Computed values

At the r²SCAN+rVV10 level, GdAgTe2 (space group P-421m) (temperature: 300) shows a 4-phonon to total scattering rate ratio for heat-carrying modes (phonon BTE, r2SCAN, 300 K) of 12.2 % and a cutoff MFP giving half of the total lattice thermal conductivity at 300 K by the BTE with the r2SCAN meta-GGA of 26.2 nm. According to r²SCAN, Mn2TaSe6 (space group C2/m) (temperature: 300) has a 4-phonon to total scattering rate ratio for heat-carrying modes (phonon BTE, r2SCAN, 300 K) of 9.4 % and a cutoff MFP giving half of the total lattice thermal conductivity at 300 K by the BTE with the r2SCAN meta-GGA of 11.1 nm. According to r²SCAN+rVV10, Y5BiP4 (space group I4/m) (temperature: 300) has a 4-phonon to total scattering rate ratio for heat-carrying modes (phonon BTE, r2SCAN, 300 K) of 4.0 % and a cutoff MFP giving half of the total lattice thermal conductivity at 300 K by the BTE with the r2SCAN meta-GGA of 64.1 nm.